DFT results

| crystal | symmetry | functional | formation enthalpy [eV atom⁻¹] |
|---|---|---|---|
| Be1 Bi2 Cs2 K2 | No. 166 | PET-MAD-S 1.6 (machine-learned potential) | -0.4 |
| ZrRu3C | Pm-3m | optB86b-vdW | -0.4 |